Formula & Space group & System & Functional & Remark & Result \\
\hline
Hf3Nb2Al3 & P63/mcm & Sc substituting for Nb, 12.5% Sc & DFT (r2SCAN) & - & electronic density of states near the Fermi level (within about 0.4 eV) 0.698 states/eV per atom \\
NbWS2Se2 & P-6m2 & V substituting for Nb, 1 in 4 & PBE+D3(BJ) & - & electronic density of states near the Fermi level (within about 0.4 eV) 0.363 states/eV per atom; spin polarization near the Fermi level -4.25 %; net spin magnetic moment per cell 1.872 μB; maximum local spin moment 0.839 μB \\
monoclinic Ni8Ge5Si3 & Pm, No. 6 & Cu incorporated on the Ge sublattice (Cu_Ge) (site 5 of 5), sublattice concentration 1/10 & DFT (PBE) & - & electronic density of states near the Fermi level (within about 0.4 eV) 0.322 states/eV per atom \\
cubic Ru3Sb & Pm-3m, No. 221 & - & DFT (PBE) & - & electronic density of states near the Fermi level (within about 0.4 eV) 1.590 states/eV per atom \\
tetragonal WK2BrCl5 & I4mm, No. 107 & - & DFT (PBEsol) & doubtful & electronic density of states near the Fermi level (within about 0.4 eV) 0.744 states/eV per atom \\
tetragonal VTiC2 & P4/mmm, No. 123 & - & DFT (r2SCAN) & - & electronic density of states near the Fermi level (within about 0.4 eV) 0.386 states/eV per atom \\
VF3 & R-3c & - & DFT-LDA & - & electronic density of states near the Fermi level (within about 0.4 eV) 0.667 states/eV per atom; spin polarization near the Fermi level 99.97 %; maximum local spin moment 1.521 μB \\
TaNbC & P3m1 & - & DFT (PBE) & - & electronic density of states near the Fermi level (within about 0.4 eV) 0.365 states/eV per atom \\
orthorhombic NbW2TiSi4 & Pmm2, No. 25 & - & DFT (PBEsol) & - & electronic density of states near the Fermi level (within about 0.4 eV) 0.483 states/eV per atom \\
TaGaP & P-62m & - & DFT (r2SCAN) & - & electronic density of states near the Fermi level (within about 0.4 eV) 0.449 states/eV per atom \\
orthorhombic Ag8KRbTe3Se3 & Pmm2, No. 25 & - & DFT (PBEsol) & - & electronic density of states near the Fermi level (within about 0.4 eV) 0.344 states/eV per atom; formation energy referenced to the Pmm2 phases of K2Ag8Te3Se3 and Rb2Ag8Te3Se3 1.309 meV/atom \\
trigonal Hf3CN2 & P-3m1, No. 164 & neutral Hf vacancy (V_Hf) (next to 6 N), simulation box of 24 atoms & BLYP & - & electronic density of states near the Fermi level (within about 0.4 eV) 0.167 states/eV per atom \\